| Compound | Space group | Functional | Shear modulus μ [GPa] | Modulus of elasticity in tension [GPa] |
|---|---|---|---|---|
| SrYTiN3 | C2/c | r2SCAN | 56 | 143 |
| Ge4SiS6 | Cc | r2SCAN+rVV10 | 8 | 20 |
| NaMoO2 | P-1 | r2SCAN | 104 | 258 |
| LiGaSi5As6 | P31m | r2SCAN | 20 | 49 |
| PtP2 (platinum diphosphide) | R-3m | r2SCAN+D4 | 68 | 179 |
| rocksalt yttrium nitride | - | r2SCAN | 129 | 308 |
| HfCu | P4/nmm | r2SCAN+D4 | 59 | 156 |
| Ni3Ga4 | Ia-3d | r2SCAN | 77 | 198 |
| TlSnAs2 | R-3m | r2SCAN | 31 | 78 |
| NiSi(BO3)2 | R-3 | r2SCAN+U | 126 | 314 |
| LiTi6C5O2 | R-3m | r2SCAN | 144 | 351 |
| RbNa3Ta2W2O12 | R-3m | r2SCAN | 122 | 308 |
| CsTmCoS3 | Cmcm | r2SCAN+rVV10 | 23 | 57 |
| Fe2TaW3O12 | P-1 | r2SCAN | 86 | 226 |
| CuBe4O5 | P4_2/mmc | r2SCAN+U | 101 | 261 |
| TlInO2 | Ima2 | r2SCAN | 19 | 51 |